When the [La(C4H3O6)(H2O)6] species in an aqueous medium (tricapped trigonal prismatic, singlet, ligand bound by 1 alcohol O, 1 alcohol OH and 1 carboxyl O, protonated at coordinated alcohol O; ligand, in any protonation state: L-tartrate) is calculated with ωB97M-V/SMD//B3LYP-D4 with no outer waters, the IAO charge on La is 1.62 e, the net IAO charge of the L-tartrate ligand is -2.28 e, the mean IAO fragment charge per aquo ligand is 0.11 e and the intrinsic atomic orbital (IAO) charge of the most positive hydrogen is 0.425 e.